Calculated properties

Cd2TeSe [I-42d] by r²SCAN+rVV10 => volumetric mass density 5.71 g/cm³, ΔE vs. competing phases 7 meV atom⁻¹, energy of cohesion 2.58 eV atom⁻¹
AuInHfO5 [P1] by r2SCAN => net magnetic moment μ 0.00 μB/atom